First-principles data

the second transition state in the aqueous cleavage of the Ga-As bond of Ga(OH)2(H2O)-AsH2 (a cluster model of GaAs) by HF (2 further explicit waters, etchant at 1 mol/L, a path on which the metal first binds the new group; at this point: 3 H transfers) was studied in B3LYP-D4/C-PCM, where its r(Ga–As_leaving) equals 2.436 Å and its unsigned wavenumber of the imaginary mode equals 1091 cm^-1.